Computed values

According to LAK on r2SCAN geometries, a Zn atom (bonded to 5 O; 2.27 Å from the defect) at interstitial H (charge +1; as a hydroxyl; nearest metals Zn at 2.3 Å, In at 2.7 Å, In at 2.7 Å, In at 2.8 Å and Zn at 3.0 Å) in a-InGaZnO$_{4}$ (cooling rate 3 K/ps) (remark: such values missed their lab check; a learned potential made the glass) has a nuclear quadrupole coupling constant C_Q of ⁶⁷Zn of -19.8 MHz.
According to HSE06-D3(BJ)//r2SCAN+rVV10, the etch step (*Si)SiBr3 + *Si-Br → *Si-*Si + SiBr4(g), where the two that stay were already bonded before the step (SiBr4 leaving, with a neighbour's Br; once the site has reacted with 2 HBr) on Si(100)-(2×1) slab fully Br-capped at the dimers, one Br per dimer atom (simulation cell with a 1.18 nm² cross-section parallel to the surface) (remark: r2SCAN+rVV10 missed its lab check on barriers; includes the strain of a crowded layer) has an E$_{a}$ of 0.89 eV, an E$_{TS}$ − E$_{products}$(ads) of 0.65 eV and a max_(i<j) (E$_{j}$ − E$_{i}$) along the reaction path, including desorption of 1.07 eV.